{"formula": "hexagonal diamond Si", "sg": "P63/mmc, no. 194", "case": "+0.5% biaxial strain parallel to (10-10)", "xc": "PBEsol", "remark": "doubtful: the gap is so narrow that the bands may be inverted", "hole eff. mass (directional harmonic avg.) [m_0]": 0.260, "expt.": "unstrained Si (Fd-3m): hole mass 0.55 m_e"}
{"formula": "CaCdHg6S8", "sg": "P-42m, no. 111", "case": "under 4 GPa", "xc": "PBE", "hole eff. mass (directional harmonic avg.) [m_0]": 0.170}
{"formula": "SbAsTa2O8", "sg": "P1", "xc": "PBEsol", "hole eff. mass (directional harmonic avg.) [m_0]": 1.110}
{"formula": "Mg3ZnSe4", "sg": "C2/m", "xc": "PBEsol", "remark": "doubtful", "hole eff. mass (directional harmonic avg.) [m_0]": 0.552}
{"formula": "MgCdHfGeO6", "sg": "R3", "xc": "TASK", "hole eff. mass (directional harmonic avg.) [m_0]": 1.935}
{"formula": "Ga2AlP3", "sg": "I-4m2, no. 119", "case": "same cell size and shape as Ga2AlAs3", "xc": "r2SCAN", "hole eff. mass (directional harmonic avg.) [m_0]": 0.233, "G_H [GPa]": 49.10, "Young's modulus E in the Hill approximation [GPa]": 112.0, "elastic tensor component C11 [GPa]": 123.3, "elastic tensor component C12 [GPa]": 5.72}
{"formula": "WSSe", "sg": "P-3m1, no. 164", "case": "uniaxial strain ε = -1% along [11-20]", "xc": "LDA", "hole eff. mass (directional harmonic avg.) [m_0]": 0.784}
{"formula": "AlB5N6", "sg": "R3", "case": "at 4 GPa", "xc": "GFN1-xTB (tight binding)", "hole eff. mass (directional harmonic avg.) [m_0]": 1.044}
{"formula": "MoSeTe", "sg": "P-6m2", "case": "P-6m2 order with 7% unlike pairs", "xc": "LDA", "remark": "doubtful: the gap is so narrow that the bands may be inverted", "hole eff. mass (directional harmonic avg.) [m_0]": 0.993}
{"formula": "Li8GeO6", "sg": "R-3, no. 148", "case": "(0001) plane strained biaxially by +1.6%, remaining dimensions unchanged", "xc": "PBEsol", "remark": "doubtful", "hole eff. mass (directional harmonic avg.) [m_0]": 1.380}
{"formula": "LaYGa2O6", "sg": "Fm-3m, no. 225", "xc": "PBE", "hole eff. mass (directional harmonic avg.) [m_0]": 0.789}
{"formula": "BaPbTi2O6", "sg": "Amm2, no. 38", "xc": "r2SCAN", "remark": "doubtful", "hole eff. mass (directional harmonic avg.) [m_0]": 1.276}
{"formula": "Ca2In2O5", "sg": "C2/c", "xc": "r2SCAN", "hole eff. mass (directional harmonic avg.) [m_0]": 0.756, "G_H [GPa]": 51.20, "Young's modulus E in the Hill approximation [GPa]": 134.0, "energy relative to the Ima2 phase [meV/atom]": 75.33, "Poisson's ratio ν_H in the Hill approximation": 0.309}
{"formula": "1T-HfS2", "sg": "P-3m1", "case": "-3% biaxial strain in the (0001) plane", "xc": "r2SCAN", "hole eff. mass (directional harmonic avg.) [m_0]": 0.343}
{"formula": "Mo2SeS3", "case": "two-dimensional crystal, -2.4% uniaxial strain along the shortest lattice vector", "xc": "PBE", "hole eff. mass (directional harmonic avg.) [m_0]": 0.626, "energy relative to the unstrained structure [meV/atom]": 7.128, "σ_2D (uniaxial, tensile positive) [N/m]": -3.152}
{"formula": "SrMg2N2", "sg": "P4mm, no. 99", "case": "uniaxial strain ε = -1% along [100]", "xc": "TPSS", "hole eff. mass (directional harmonic avg.) [m_0]": 1.189}
{"formula": "luzonite AlGa3As4", "xc": "PBE", "hole eff. mass (directional harmonic avg.) [m_0]": 0.087}
{"formula": "SrCaAsI", "sg": "Pmm2, no. 25", "xc": "rev-vdW-DF2", "hole eff. mass (directional harmonic avg.) [m_0]": 0.859}
{"formula": "TaNbO5", "sg": "Pmc21, no. 26", "case": "(001) plane strained biaxially by -2.25%, remaining dimensions unchanged", "xc": "PBEsol", "remark": "doubtful", "hole eff. mass (directional harmonic avg.) [m_0]": 4.396}
{"formula": "SnGeBi2Te5", "sg": "R3m", "xc": "optB88-vdW", "hole eff. mass (directional harmonic avg.) [m_0]": 0.674, "G_H [GPa]": 13.00, "Young's modulus E in the Hill approximation [GPa]": 33.72, "elastic tensor component C11 [GPa]": 55.98, "elastic tensor component C12 [GPa]": 20.58}
{"formula": "SiGe", "sg": "P21/m, no. 11", "case": "-2% biaxial strain parallel to (001)", "xc": "PBE", "remark": "doubtful: the gap is so narrow that the bands may be inverted", "hole eff. mass (directional harmonic avg.) [m_0]": 0.152}
{"formula": "Sr4ZrTi3O12", "sg": "Pmmm, no. 47", "xc": "PBEsol", "hole eff. mass (directional harmonic avg.) [m_0]": 1.262}
{"formula": "Mg2GeSiN4", "sg": "Pc, no. 7", "case": "+3% shear, axes [100] and [010]", "xc": "r2SCAN", "hole eff. mass (directional harmonic avg.) [m_0]": 1.683, "energy relative to the unstrained structure [meV/atom]": 2.688, "shear stress τ [GPa]": 2.560}
{"formula": "Au2ZnSiS4", "sg": "I-42m", "case": "at 2 GPa", "xc": "r2SCAN", "hole eff. mass (directional harmonic avg.) [m_0]": 0.353}